With r²SCAN+rVV10, we obtain for the Be4MgS5(20-1) surface [#4] a surface formation energy of 0.72 J/m².
With DFT-r2SCAN, we obtain for the Fe17Ti7Si8(110) surface [#225] a surface formation energy of 2.61 J/m².
With r²SCAN+rVV10, we obtain for the zinc-blende aluminum nitride(331) surface (remark: may be polar) a surface formation energy of 3.50 J/m².
With r²SCAN, from the optical spectrum, we obtain for Mo4O9F3 [#146] (wavelength: 555, thickness: 200) an intraband plasma frequency of 4.01 eV.
Calculations on Be4SiC3 [#115] with DFT-r2SCAN yield a density of 2.73 g cm⁻³, an energy above the convex hull of competing phases of 34 meV atom⁻¹ and a cohesive energy of the solid of 5.60 eV/atom.
With DFT-r2SCAN, we obtain for the (061) surface of CaPb5 [Cmmm] a work function φ of 3.68 eV.
With DFT-r2SCAN, we obtain for alpha-magnesium silver antimonide a density of 6.27 g cm⁻³, an energy above the convex hull of competing phases of 23 meV atom⁻¹ and a cohesive energy of the solid of 2.64 eV/atom.
Calculations on the hexagonal zirconium monoxide(10-11) surface with DFT-r2SCAN yield a surface formation energy of 1.68 J/m².
With r²SCAN+U+rVV10, we obtain for WNa2OF6 [#8] a volume per atom of 13.6 Å3/atom.
With DFT-PBEsol, we obtain for MoIr3BeSi2 [Pnma] an E_f of -0.55 eV/atom.
With DFT-r2SCAN, we obtain for ZrBa4N4 [#2] a volume per atom of 22.6 Å3/atom.
Calculations on Pb2SrSeS2 [#71] with r²SCAN+rVV10 yield a B0 of 55 GPa.
With DFT-r2SCAN, we obtain for sodium aurate [#141] an E_f of -0.92 eV/atom.
Calculations on MgK3P [#129] with DFT-r2SCAN yield an E_f of -0.44 eV/atom.
With r²SCAN+rVV10, we obtain for In3AlGeSiAs4 [Pmn21] a calculated band gap of 0.77 eV.
With r²SCAN+rVV10, we obtain for LiSc2Al5 [I4/mmm] a modulus of rigidity of 70 GPa and a Young modulus of 163 GPa.